Computed values

## low-cristobalite SiO2(101) (single-silanol coverage: 4.9 nm⁻²), band of the rock of CH3 bonded to Si (the 3rd highest in wavenumber of 3 such; one mode per cell) at the reacting site after the step Hf-O-H* + SiMe3(NMe2) → Hf-O-SiMe3* + HNMe2 (earlier: HfCl4 binds at O-H and loses Cl as HCl, then H2O replaces the grafted group's Cl with OH, releasing HCl (three times)), cell covering 1.6 square nanometres
DFT (PBEsol) results
remark: not checked against measurements; another conformer than in r2SCAN+rVV10; a dipole slope is far from the other methods'; the product may have lower forms
out-of-plane IR intensity per cell: 0.0 km/mol

## a-InGaZnO4 terminated by OH at an areal density of 6.9 nm⁻², band of the bend of OH bonded to In and Zn (the higher in wavenumber of 2 such; one mode per cell) at the reacting site before the step O-H* + AlMe3 → O-AlMe2* + CH4, cell covering 1.2 square nanometres
r²SCAN+rVV10 results
remark: not checked against measurements; one small patch, and a learned potential made the glass
out-of-plane IR intensity per cell: 1.9 km/mol

## (2×1)-reconstructed Si(100) surface with each dimer atom capped by a single H, band of the torsion of CH3 bonded to C (2 modes per cell) at the reacting site after the step Si-H* + Mo(NtBu)2(NMe2)2 → Si-Mo(NtBu)2(NMe2)* + HNMe2, cell covering 1.2 square nanometres
r²SCAN+rVV10 results
remark: not checked against measurements; the product may have lower forms
out-of-plane IR intensity per cell: 0.1 km/mol

## β-Si3N4(10-10) with 4.5 NH2/nm² and 4.5 NH/nm², band of the symmetric N-H stretch of NH2 bonded to Si (2 modes per cell) at the reacting site after the step N-H* + HfCl4 → N-HfCl3* + HCl, cell covering 1.3 square nanometres
DFT (PBEsol) results
remark: not checked against measurements; the product may have lower forms; rough, from few k-points
in-plane IR intensity per cell (x + y): 74 km/mol